GGA-PBEsol gives CuCd in #123 a Debye temperature from elastic wave velocities of 231.8 K.

r²SCAN predicts that ScInGaN3 in #156 has a m_e* of 0.41 m_e.

In experiments on Al0.5In0.5N (alloy, wurtzite, P63mc), the optical gap is 2.56 eV (film, sputtered on sapphire, degenerate n-type 10^20-10^21 cm-3, Burstein-Moss shifted). HSE06@PBE predicts that InAlN2 in #156 ((0001) in-plane biaxial strain of +1.6%) has a computed bandgap of 2.06 eV.

PET-OMAD-S (machine-learned potential) gives BeZnS2 in #156 (uniaxially strained by +2% along [0001]) a strain energy of 3.529 meV/atom and a uniaxial tensile stress (negative in compression) of 3.325 GPa.